Computed values

Task: estimate the r2SCAN+rVV10 result for In4SnGeS8 (R3m).
Answer: theoretical energy band gap 0.00 eV

Q: What does DFT (r2SCAN) give for La2Pt4CuGe3 (P-4m2, No. 115)?
A: The DOS at the Fermi level (SOC included) is 0.44 per eV per atom.

Q: What does r2SCAN+U give for Cs2Li2NiF6 (C2/m, No. 12)?
A: The site-projected magnetic moment of Ni is 1.76 Bohr magnetons.

Task: estimate the DFT (r2SCAN) result for IrCu4Zn (Cmmm, No. 65).
Answer: bulk modulus K 183 GPa